DFT results

K<sub>2</sub>TiP<sub>2</sub> (Ibam, #72) was studied in HSEsol, where its cell volume per atom equals 28.4 Å3/atom.

LiMg (R-3m, #166) was studied in DFT-r2SCAN, where its cell volume per atom equals 20.6 Å3/atom.

SrPbKr<sub>2</sub>F<sub>6</sub> (Fm-3m, #225) was studied in DFT-r2SCAN, where its cell volume per atom equals 19.0 Å3/atom.

CrAs<sub>2</sub>O<sub>7</sub> (C2/c, #15) was studied in r2SCAN+U, where its formation energy per atom equals -1.51 eV per atom.